| compound | space group | functional | average volume per atom [Å³/atom] |
|---|---|---|---|
| ZrTiAg | P4/nmm | r2SCAN | 19 |
| Co4Fe4Pd3PtNi4 | C2/m | PET-OMat-S (machine-learned potential) | 12 |
| CdIn4Sb4Se | Cm | r2SCAN | 34 |
| ZrPdBi | Pmma | rev-vdW-DF2 | 24 |
| Ga2AlP2Sb | Fmmm | r2SCAN-L | 19 |
| Nb4SeS7 | P3m1 | r2SCAN+D3(BJ) | 20 |
| SiAsS | P-1 | rev-vdW-DF2 | 23 |
| CsTiTe2 | C2/c | SCAN+rVV10 | 41 |